## the aqueous equilibrium [La(SO4)(H2O)8]⁺ ⇌ [La(SO4)(OH)(H2O)6] + H2O + H⁺, ligand, in any protonation state: sulfate
r2SCAN-D4/SMD//B3LYP-D4 with 12 explicit outer waters results
remark: the same calculation in ωB97M-V/SMD missed its lab check; the method's mean absolute error on like measurements is 2.6 log units
pK_a at 25 °C: 6.1